compound	symmetry	case	method	remark	¹⁷O A_iso [MHz]	A_dip(¹⁷O) (A∥ = A_iso + 2A_dip) [MHz]	¹⁷O nuclear quadrupole coupling e²Qq/h [MHz]	spin-up minus spin-down electron count in the atom's Voronoi cell [electrons]
α-quartz SiO2	P3_221	complex of C incorporated on the O sublattice and B incorporated on the Si sublattice, charge 0, spin 1/2, about C1 symmetry, nucleus: O with 2 Si at 1.61 to 1.63 Å, 2.93 Å from the atom with the most spin	DD-PBE0 on HSE06 geometries	-	-9.62	-1.59	-5.79	0.011
monoclinic HfO2	P2_1/c	interstitial Mo atom, charge +2, spin 1, about Ci symmetry, nucleus: O with 1 Mo at 2.08 Å and 3 Hf at 2.10 to 2.22 Å, 2.08 Å from the atom with the most spin, mean of 2 alike	DD-PBE0 on HSE06 geometries	the ground state is unsure	-0.96	-3.50	-1.76	0.063